Q: What does r²SCAN give for YSc2 [#139]?
A: The elastic stiffness constant C13 is 45.43 GPa, the elastic stiffness constant C33 is 48.27 GPa, the elastic stiffness constant C44 is 29.37 GPa, the isotropic Poisson ratio (VRH) is 0.382, the longitudinal acoustic velocity (polycrystalline average) is 4.147 km s⁻¹ and the polycrystalline transverse sound velocity is 1.812 km s⁻¹.

Q: What does HSE give for ordered LaMg0.5Cd0.5 [#123]?
A: The elastic stiffness constant C13 is 32.09 GPa, the elastic stiffness constant C33 is 52.17 GPa, the elastic stiffness constant C44 is 34.19 GPa and the isotropic Poisson ratio (VRH) is 0.269.

Q: What does GGA-PBEsol give for MgKTeI [#156]?
A: The elastic stiffness constant C13 is 13.93 GPa, the elastic stiffness constant C33 is 38.23 GPa, the elastic stiffness constant C44 is 6.35 GPa, the isotropic Poisson ratio (VRH) is 0.328, the longitudinal acoustic velocity (polycrystalline average) is 3.039 km s⁻¹ and the polycrystalline transverse sound velocity is 1.537 km s⁻¹.

Q: What does GGA-PBEsol give for PtRhIr2 [#119]?
A: The elastic stiffness constant C13 is 241.6 GPa, the elastic stiffness constant C33 is 541.2 GPa, the elastic stiffness constant C44 is 224.7 GPa, the orientationally averaged unscreened plasma frequency is 7.470 eV, the Drude plasma frequency for light polarized in the basal plane is 8.076 eV and the ωp ∥ c is 6.082 eV.